DFT results

[DFT-HSE06] Bi2Pd (Fm-3m), (110) surface, 9.5 Å film (remark: doubtful): mean density of states in a window of roughly ±0.2 eV centred on EF = 0.418 states/eV per atom
[MS-PBEl] Sc₆PtBi₂ (P31m), neutral Biᵢ defect, 27-atom cell, from the pure elements (remark: doubtful: it includes the strain energy of another functional's geometry): ΔEf = 1.5 eV
[PBEsol+DMFT] CrRh₇ (Fm3̄m), neutral V_Cr defect, 32-atom cell: maximum dynamically screened moment of a d shell in the paramagnetic state = 1.959 μB, largest equal-time local magnetic moment of any d shell = 2.808 μB
[DFT-PBEsol] Co₄PtNi (P6/mmm): mean density of states in a window of roughly ±0.2 eV centred on EF = 1.080 states/eV per atom, spin polarization near EF = -74.12 %, modulus of rigidity (Hill average) = 86.97 GPa, E_Hill = 232.7 GPa, stiffness matrix element C11 = 421.4 GPa, stiffness matrix element C12 = 164.2 GPa
[CHGNet 0.3.0 (machine-learned potential)] Cd₃Zn₆Se₃AsTe₅ (Cm), middle pair: pairwise interaction energy ΔE_int (positive = repulsive) = 0.020 eV
[HSE12] Au₈Sn(001) slab (I4/mmm), 4.1 Å film: mean density of states in a window of roughly ±0.2 eV centred on EF = 0.212 states/eV per atom
[DFT (LDA)] AlB₂PAs₂ (Imm2): hole effective mass (harmonic mean over directions) = 0.263 mₑ
[DFT-r2SCAN] Rb₂CaCl₂I₂(100) slab (I4/mmm), 8.0 Å film: ionization potential = 5.5 eV
[vdW-DF-cx] Nb₂Rh₂In (I4/mmm): calculated Eg = 0.0 eV
[DFT-r2SCAN] SrMgPt₂Si₂(112̄0) slab (P3̄m1), 8.5 Å film: calculated Eg = 0.0 eV
[r2SCAN+rVV10] CrIn₂SbO₈ (Cmmm), F_O defect (next to 1 Cr), 1 in 16: total spin moment per cell = 3 μB, maximum spin magnetic moment on a single atom = 1.652 μB
[rVV10] In₃GaSe₄ (P1), neutral In_Ga defect (site 1 of 2), 32-atom cell, from the pure elements: ΔEf = 0.1 eV